Simulation summary

Rb2CaZnH6 [Fm-3m] / r²SCAN / formation energy: -0.27 eV per atom